{"compound": "P63/mmc Ti3SiC2(0001) on P4/nmm SrHCl(001)", "method": "r2SCAN+rVV10 with HSE06 band edges", "remark": "this method failed a lab check: a barrier's change between two metals on one substrate", "n-type SBH [eV]": 0.76, "p-type SBH [eV]": 4.28}
{"compound": "Pm-3m LaPd3(110) on I4/mmm Ca2ZnN2(001)", "method": "r2SCAN+rVV10 with HSE06 band edges", "remark": "this method failed a lab check: a barrier's change between two metals on one substrate", "n-type SBH [eV]": 0.48, "p-type SBH [eV]": 1.12}
{"compound": "TaPd2 on top of SiGe(110)", "method": "r2SCAN with HSE06 band edges", "remark": "this method failed its lab check", "n-type SBH [eV]": 0.75, "p-type SBH [eV]": 0.29}
{"compound": "YRh2 on Ga2AsP(001)", "method": "r2SCAN with HSE06 band edges", "remark": "this method failed its lab check", "n-type SBH [eV]": 0.78, "p-type SBH [eV]": 1.03}
{"compound": "Na(110) on TiO2(001) (brookite structure)", "method": "r2SCAN+rVV10 with HSE06 band edges", "n-type SBH [eV]": 0.31}
{"compound": "K(110) on BaF2(111) (fluorite type)", "method": "r2SCAN+rVV10 with HSE06 band edges", "n-type SBH [eV]": 1.36}
{"compound": "Pt on top of ZnS(110)", "method": "r2SCAN with HSE06 band edges", "remark": "this method failed a lab check: a barrier's change between two contacts on one III–V crystal; this method failed a lab check: a barrier's change between two nitrides or other such compounds on Si or Ge", "n-type SBH [eV]": 1.50, "p-type SBH [eV]": 1.86, "observed": "Pt on ZnS: Schottky barrier for electrons 1.84 eV (300 K, n-type, highest reported value)"}
{"compound": "TiC on O-terminated diamond(001)", "method": "r2SCAN with HSE06 band edges", "remark": "this method failed its lab check", "n-type SBH [eV]": 3.38, "p-type SBH [eV]": 1.91}
{"compound": "P63/mmc Cr2AlC(0001) on R3m InSe(0001)", "method": "r2SCAN+rVV10 with HSE06 band edges", "remark": "this method failed a lab check: a barrier's change between two metals on one substrate", "n-type SBH [eV]": 0.73, "p-type SBH [eV]": 0.39}
{"compound": "ML ZrS2 contacted by Ti3C2Cl2", "method": "r2SCAN+rVV10 with HSE06 band edges", "remark": "this method failed a lab check: a barrier's change between two contacts, against spectra", "n-type SBH [eV]": 0.257, "p-type SBH [eV]": 1.729}
{"compound": "In(101) on TiO2(001) (brookite structure)", "method": "r2SCAN+rVV10 with HSE06 band edges", "n-type SBH [eV]": 0.45}
{"compound": "C2/m NbAs2(10-1) on Fm-3m Rb2PtCl6(111)", "method": "r2SCAN+rVV10 with HSE06 band edges", "remark": "this method failed a lab check: a barrier's change between two metals on one substrate", "n-type SBH [eV]": 0.64, "p-type SBH [eV]": 2.37}
{"compound": "TaMoN on top of GaP(110)", "method": "r2SCAN with HSE06 band edges", "remark": "this method failed its lab check", "n-type SBH [eV]": 1.23, "p-type SBH [eV]": 1.00}
{"compound": "Pd(110) deposited on NdB3O6(10-1)", "method": "r2SCAN+rVV10 with HSE06 band edges", "remark": "this method failed a lab check: a barrier's change between two metals on one substrate; 4f levels left out", "n-type SBH [eV]": 3.91, "p-type SBH [eV]": 3.54}
{"compound": "Im-3m Cs(110) on F-43m BP(110)", "method": "r2SCAN+rVV10 with HSE06 band edges", "remark": "this method failed a lab check: a barrier's change between two metals on one substrate", "n-type SBH [eV]": 0.62, "p-type SBH [eV]": 1.33}
{"compound": "K on top of 6H-SiC(000-1)", "method": "r2SCAN with HSE06 band edges", "remark": "this method failed its lab check", "n-type SBH [eV]": 2.93, "p-type SBH [eV]": -0.02}